Simulation summary

[HSE] beta-Ga2O3 in C2/m, gadolinium on the gallium site, 4i Wyckoff site, 6 O neighbours, mean distance 2.00 Å (remark: this charge state isn't settled): dNN(Gd–O) at q = +1 = 2.17 Å, distance of the Gd atom from the lattice site, charge +1 = 0.26 Å, dNN(Gd–O) at q = 0 = 2.17 Å, distance of the Gd atom from the lattice site, charge 0 = 0.22 Å
[RPBE//PBE0-D3(BJ)] gas-phase reaction Co(acac)3 → Co(acac)2 + acac, acac: acetylacetonate (remark: not checked against measurements): heat of reaction, ΔH, at 298 K = 169.3 kJ/mol
[harmonic transition-state theory on optB88-vdW//rev-vdW-DF2] surface decomposition of AlH(CH3)Br* to AlH(CH3)* + Br* on the Al termination of Al3Ta(110) (remark: the same calculation in rev-vdW-DF2 missed its lab check on barriers; no saddle was found on the path): lg(k_fwd/s⁻¹) at 200 °C = 9.3, lg(k_fwd/s⁻¹) at 300 °C = 10.2, lg(k_fwd/s⁻¹) at 400 °C = 10.8, log10 of the reverse rate constant in s⁻¹ at 300 °C, per site at unit coverages = 13.1, log10 of the reactive sticking coefficient at 300 °C = 0.0
[HSE] BN in F-43m, nitrogen–boron divacancy, lowest-energy configuration for each charge state (remark: it may have changed its form; not checked against measurements): Ev-referenced 0/-1 charge-state transition energy at -2% biaxial strain in the (001) plane, most favourable orientation = 1.665 eV
[HSE] an adatom of Ti on free-standing monolayer PdS2 (pentagonal) (remark: such sites, shapes and spins missed their lab check): overall spin moment when the charge is -1 = 1 μ_B, minimum Ti–S distance for defect charge -1 = 2.17 Å, Ti Bader charge, charge state -1 = 1.80 e, overall spin moment when the charge is -2 = 0.0 μ_B, minimum Ti–S distance for defect charge -2 = 2.18 Å, Ti Bader charge, charge state -2 = 1.81 e
[r²SCAN] diamond cubic Si, defect pair of sulfur on a lattice site and nitrogen on a lattice site, charge 0, C3v symmetry, atom: the defect's N, with 3 Si as neighbours: on-site force constant along the stiffest axis (all other atoms fixed) = 19.1 eV/Å², middle eigenvalue of the on-site force-constant matrix with all other atoms held fixed = 19.1 eV/Å², smallest eigenvalue of the on-site force-constant matrix with all other atoms held fixed = 6.16 eV/Å²
[HSE06 on r2SCAN+rVV10 geometries] a free-standing (010) film of 6 cation layers cut from polar orthorhombic (Pca21) HfO2, polar axis c, with 1 × (O replaced by 2 Cl) on each face per 26 Å² cell (remark: not checked against measurements; the k-mesh can miss a band edge): electron affinity (EA) based on the bulk conduction band edge, averaged over the top and bottom surfaces = 3.51 eV
[r2SCAN+rVV10] slab model of the tetragonal ZrO2 (112) surface (P42/nmc, free-standing, 5 cation layers), hkl relative to a 3.6 Å × 3.6 Å × 5.2 Å cell, unpassivated, symmetry enforced (remark: not checked against measurements; keeps its phase only while its symmetry is held): surface stress fxx (x along the 5.08 Å cell edge, tensile > 0) = -1.35 N/m, surface stress τ transverse to the 5.08 Å unit-cell edge (τ > 0 tensile) = 5.28 N/m, absolute shear surface stress along the 5.08 Å lattice vector = 0.02 N/m